First-principles data

Task: estimate the PBEsol + Landauer transport result for Zn at the Σ3 (110) twist grain boundary in bcc Mo (substituting for Mo, 4.75 solute atoms per nm²) (remark: the same calculation in r2SCAN missed its lab check on pure metals' clean boundaries; may not be converged).
Answer: impurity-induced excess boundary resistance (resistance × area) 0.279 fΩ m², area-specific resistance 1.02 fΩ m², mean electron reflection probability 55.0 % and Landauer conductance per unit area 0.5390 ×10¹⁵ S/m²

Task: estimate the PBEsol + Landauer transport result for W solute at the fcc Cu Σ3 (112)[1-10] STGB (on Cu sites, solute coverage 6.39 atoms/nm²) (remark: the same calculation in r2SCAN missed its lab check on pure metals' clean boundaries; may not be converged).
Answer: impurity-induced excess boundary resistance (resistance × area) 0.877 fΩ m², area-specific resistance 0.981 fΩ m², mean electron reflection probability 52.6 % and Landauer conductance per unit area 0.5358 ×10¹⁵ S/m²